Sc3RhGa2AlGe2 in Amm2 | r²SCAN | calculated energy band gap: 0.00 eV
PbMgCdO4 in Imma | HSE | calculated energy band gap: 2.03 eV
La2Ti2O7 in #4 | HSE | calculated energy band gap: 4.48 eV; vs expt.: optical gap = 4.0 eV
Cr6MnFe in P4/mmm | r²SCAN | calculated energy band gap: 0.00 eV
Zr2TiPt4Sb4 in #121 | HSE | calculated energy band gap: 1.10 eV
NaInSi2O6 pyroxene | HSE | calculated energy band gap: 5.59 eV
CuAuTe in #12 | HSE | calculated energy band gap: 0.00 eV
ScGaF6 in Fm-3m | HSE | calculated energy band gap: 9.28 eV
C7H14Ag2N4S2 in #2 | HSE | calculated energy band gap: 4.24 eV
Fr2MoF5 in #123 | r2SCAN+U | calculated energy band gap: 3.81 eV
VHTeSe in #160 | HSE | calculated energy band gap: 1.18 eV
RbIrF6 in #2 | HSE | calculated energy band gap: 1.98 eV